DFT results

F-covered HfN(100) at a coverage of 1.2 F atoms/nm², starting from the clean surface, reaction HF(g) → F(surface) + 1/2 H2(g), lateral cell area of 0.81 nm² | r2SCAN+rVV10 (remark: not checked against measurements) | mean energy change of the reaction on going from zero to this coverage: -2.75 eV
rearranged m-ZrO₂(001) slab with HBr adsorbed on the bare surface at an areal density of 0.9 nm⁻², reaction HBr(g) → HBr(surface, split or whole), lateral cell area of 1.07 nm² | HSE06//r2SCAN+rVV10 (remark: not checked against measurements) | mean energy change of the reaction on going from zero to this coverage: -2.42 eV
rearranged form of fluorinated β-Ga2O3(010), with terminal F and bridging F, after replacing 2.2 O per nm² by 2 F each, reaction O(surface) + F2(g) → 2 F(surface) + 1/2 O2(g), 1.37 nm² cell | RPBE//r2SCAN+rVV10 (remark: not checked against measurements; a rebuilt layer, which a real surface needn't reach) | mean energy change of the reaction on going from zero to this coverage: -3.94 eV
Ir(111) precovered with 0.25 ML O at fcc hollow sites in a (2×2) arrangement, plus 11.8 adsorbed F per nm², reaction 1/2 F2(g) → F(surface), lateral cell area of 1.02 nm² | rev-vdW-DF2//r2SCAN+rVV10 (remark: r2SCAN+rVV10 missed its lab check; a rebuilt layer, which a real surface needn't reach; r2SCAN+rVV10's magnetism here may be an artefact) | mean energy change of the reaction on going from zero to this coverage: -2.13 eV | mean differential reaction energy over the coverage step from 7.9 per nm² to this coverage: -1.91 eV
AlN(10-10), with one NH2 on each top Al and one H on each top N, after replacing 6.5 NH2 per nm² by Br, reaction NH2(surface) + HBr(g) → Br(surface) + NH3(g), 0.93 nm² cell | RPA@PBEsol//r2SCAN+rVV10 (remark: not checked against measurements) | mean energy change of the reaction on going from zero to this coverage: -0.64 eV
originally bare GaN(101̄0) in which 6.1 N per nm² were replaced by 3 F apiece, reaction N(surface) + 3 HF(g) → 3 F(surface) + NH3(g), lateral cell area of 0.99 nm² | rev-vdW-DF2//r2SCAN+rVV10 (remark: not checked against measurements; a rebuilt layer, which a real surface needn't reach) | mean energy change of the reaction on going from zero to this coverage: -2.82 eV | mean differential reaction energy over the coverage step from 4.1 per nm² to this coverage: -2.13 eV
(111) surface of CoSi₂, terminated by a Si-Co-Si trilayer and initially bare, after adsorbing 16.4 O per square nanometre, reaction H2O(g) → O(surface) + H2(g), lateral cell area of 1.10 nm² | RPBE//r2SCAN+rVV10 (remark: not checked against measurements; a rebuilt layer, which a real surface needn't reach; the slab may be too thin) | mean energy change of the reaction on going from zero to this coverage: -1.22 eV
pristine monoclinic WO₃(001) slab after swapping 3.7 O atoms per nm² for 2 F atoms each, reaction O(surface) + 2 HF(g) → 2 F(surface) + H2O(g), lateral cell area of 1.08 nm² | RPBE//r2SCAN+rVV10 (remark: not checked against measurements; a rebuilt layer, which a real surface needn't reach) | mean energy change of the reaction on going from zero to this coverage: -0.16 eV | mean differential reaction energy over the coverage step from 2.8 per nm² to this coverage: -0.15 eV